First-principles data

r2SCAN run on InGaZnO4 quenched into the amorphous state at 270 K ps⁻¹, Zn atom (bonded to 4 O; 2.81 Å from the defect) at an O vacancy holding one H (charge -1; as H on metal; the missing O was bonded to 2 In and 2 Zn; nearest metals Zn at 1.9 Å, In at 2.0 Å, In at 2.5 Å, Zn at 2.8 Å and In at 3.5 Å) (remark: not checked against measurements; a learned potential made the glass; metals trap two of the electrons, and in HSE06 such forms are almost never as stable as charge +1; includes a lasting rearrangement of the glass; without the cell's charged background, about 0.2 eV higher per unit of positive charge; with the core hole its sign may differ) finished: initial-state Zn 1s core-level shift (CLS) from the mean Zn binding energy in the defect-free film = -0.35 eV, initial-state zinc 1s core-electron binding energy minus that of the same atom without the defect = 0.08 eV